r2SCAN+rVV10 run on Eu2Ba2Sb2O (#139), europium-151 Mössbauer spectra finished: δIS (Eu, rel. to EuF3) = -9.2 mm/s, quadrupolar coupling constant at the Eu nucleus = -24.25 mm/s, main component Vzz of the EFG tensor at Eu = -19.3 ×10²¹ V/m², Eu-site field-gradient asymmetry parameter = 0.06
r2SCAN meta-GGA run on EuGe3 (P63/mmc), 151Eu Mössbauer spectrum finished: δIS (Eu, rel. to EuF3) = -10.2 mm/s, quadrupolar coupling constant at the Eu nucleus = 5.50 mm/s, main component Vzz of the EFG tensor at Eu = 4.38 ×10²¹ V/m², Eu-site field-gradient asymmetry parameter = 0.07
r2SCAN meta-GGA run on NbBiEu2O6 (#12), europium-151 Mössbauer spectra finished: δIS (Eu, rel. to EuF3) = -11.5 mm/s, quadrupolar coupling constant at the Eu nucleus = -16.65 mm/s, main component Vzz of the EFG tensor at Eu = -13.2 ×10²¹ V/m², Eu-site field-gradient asymmetry parameter = 0.77
r2SCAN meta-GGA run on EuIrP (P213), 151Eu Mössbauer spectrum finished: δIS (Eu, rel. to EuF3) = -8.1 mm/s, quadrupolar coupling constant at the Eu nucleus = -0.46 mm/s, main component Vzz of the EFG tensor at Eu = -0.36 ×10²¹ V/m², Eu-site field-gradient asymmetry parameter = 0.00
r2SCAN meta-GGA run on Eu2ZnSi2O7 (P-421m), 151Eu Mössbauer spectrum finished: δIS (Eu, rel. to EuF3) = -14.2 mm/s, quadrupolar coupling constant at the Eu nucleus = -14.87 mm/s, main component Vzz of the EFG tensor at Eu = -11.8 ×10²¹ V/m², Eu-site field-gradient asymmetry parameter = 0.03
r2SCAN meta-GGA run on VFeEu2O6 (#14), europium-151 Mössbauer spectra finished: δIS (Eu, rel. to EuF3) = -5.6 mm/s
r2SCAN meta-GGA run on MoVEu2O6 (#2), europium-151 Mössbauer spectra finished: δIS (Eu, rel. to EuF3) = -8.4 mm/s
r2SCAN meta-GGA run on Eu2H3Br (#164), europium-151 Mössbauer spectra finished: δIS (Eu, rel. to EuF3) = -11.6 mm/s, quadrupolar coupling constant at the Eu nucleus = 10.97 mm/s, main component Vzz of the EFG tensor at Eu = 8.73 ×10²¹ V/m², Eu-site field-gradient asymmetry parameter = 0.00
r2SCAN+rVV10 run on EuMg5Sb4 (P-3m1), 151Eu Mössbauer spectrum finished: δIS (Eu, rel. to EuF3) = -11.7 mm/s, quadrupolar coupling constant at the Eu nucleus = -0.56 mm/s, main component Vzz of the EFG tensor at Eu = -0.44 ×10²¹ V/m², Eu-site field-gradient asymmetry parameter = 0.00
r2SCAN meta-GGA run on Mn2EuGeN (#63), europium-151 Mössbauer spectra finished: δIS (Eu, rel. to EuF3) = -7.0 mm/s
r2SCAN+rVV10 run on C26H20Eu2N4O18 (#2), europium-151 Mössbauer spectra finished: δIS (Eu, rel. to EuF3) = 0.5 mm/s
r2SCAN meta-GGA run on In2AuEu (#63), europium-151 Mössbauer spectra finished: δIS (Eu, rel. to EuF3) = -9.7 mm/s, quadrupolar coupling constant at the Eu nucleus = 11.58 mm/s, main component Vzz of the EFG tensor at Eu = 9.21 ×10²¹ V/m², Eu-site field-gradient asymmetry parameter = 0.58
r2SCAN+rVV10 run on EuSHI (#186), europium-151 Mössbauer spectra finished: δIS (Eu, rel. to EuF3) = -13.1 mm/s, quadrupolar coupling constant at the Eu nucleus = 15.39 mm/s, main component Vzz of the EFG tensor at Eu = 12.2 ×10²¹ V/m², Eu-site field-gradient asymmetry parameter = 0.00
r2SCAN meta-GGA run on Eu2H3Cl (P-3m1), 151Eu Mössbauer spectrum finished: δIS (Eu, rel. to EuF3) = -11.5 mm/s, quadrupolar coupling constant at the Eu nucleus = 12.77 mm/s, main component Vzz of the EFG tensor at Eu = 10.2 ×10²¹ V/m², Eu-site field-gradient asymmetry parameter = 0.00
r2SCAN meta-GGA run on K3EuP2O8 (#11), europium-151 Mössbauer spectra finished: δIS (Eu, rel. to EuF3) = 0.6 mm/s
r2SCAN+rVV10 run on EuN3O9 (#14), europium-151 Mössbauer spectra finished: δIS (Eu, rel. to EuF3) = -0.5 mm/s
r2SCAN meta-GGA run on NbYbEu2O6 (#14), europium-151 Mössbauer spectra finished: δIS (Eu, rel. to EuF3) = -9.5 mm/s, quadrupolar coupling constant at the Eu nucleus = -13.99 mm/s, main component Vzz of the EFG tensor at Eu = -11.1 ×10²¹ V/m², Eu-site field-gradient asymmetry parameter = 0.42
r2SCAN meta-GGA run on barite-type europium(II) sulfate, europium-151 Mössbauer spectra finished: δIS (Eu, rel. to EuF3) = -15.9 mm/s, quadrupolar coupling constant at the Eu nucleus = 12.02 mm/s, main component Vzz of the EFG tensor at Eu = 9.56 ×10²¹ V/m², Eu-site field-gradient asymmetry parameter = 0.80
r2SCAN meta-GGA run on EuRhSi3 (I4mm), 151Eu Mössbauer spectrum finished: δIS (Eu, rel. to EuF3) = -7.7 mm/s, quadrupolar coupling constant at the Eu nucleus = 4.85 mm/s, main component Vzz of the EFG tensor at Eu = 3.86 ×10²¹ V/m², Eu-site field-gradient asymmetry parameter = 0.00
r2SCAN meta-GGA run on EuGe2O5 (#15), europium-151 Mössbauer spectra finished: δIS (Eu, rel. to EuF3) = -11.3 mm/s, quadrupolar coupling constant at the Eu nucleus = 28.36 mm/s, main component Vzz of the EFG tensor at Eu = 22.6 ×10²¹ V/m², Eu-site field-gradient asymmetry parameter = 0.17
r2SCAN meta-GGA run on PdEuSi (#198), europium-151 Mössbauer spectra finished: δIS (Eu, rel. to EuF3) = -8.6 mm/s, quadrupolar coupling constant at the Eu nucleus = 0.15 mm/s, main component Vzz of the EFG tensor at Eu = 0.117 ×10²¹ V/m², Eu-site field-gradient asymmetry parameter = 0.00
r2SCAN meta-GGA run on Rh2EuGe2 (#139), europium-151 Mössbauer spectra finished: δIS (Eu, rel. to EuF3) = -8.5 mm/s, quadrupolar coupling constant at the Eu nucleus = -12.75 mm/s, main component Vzz of the EFG tensor at Eu = -10.1 ×10²¹ V/m², Eu-site field-gradient asymmetry parameter = 0.00
r2SCAN meta-GGA run on SnEuTeO6 (#149), europium-151 Mössbauer spectra finished: δIS (Eu, rel. to EuF3) = -10.6 mm/s, quadrupolar coupling constant at the Eu nucleus = -7.02 mm/s, main component Vzz of the EFG tensor at Eu = -5.58 ×10²¹ V/m², Eu-site field-gradient asymmetry parameter = 0.08
r2SCAN meta-GGA run on In4Rh2EuCa (#38), europium-151 Mössbauer spectra finished: δIS (Eu, rel. to EuF3) = -7.5 mm/s, quadrupolar coupling constant at the Eu nucleus = 12.12 mm/s, main component Vzz of the EFG tensor at Eu = 9.64 ×10²¹ V/m², Eu-site field-gradient asymmetry parameter = 0.69